With MACE-MPA-0 (machine-learned potential), we obtain for a sheet of TiSe2 (remark: doubtful: it includes the strain energy of another functional's geometry) a formation energy from the elements of -1.1 eV/atom.
Calculations on Ba2AsPBr2 [P1, No. 1] (1 + 1 superlattice) with PBEsol yield a formation energy from the elements of -1.0 eV/atom.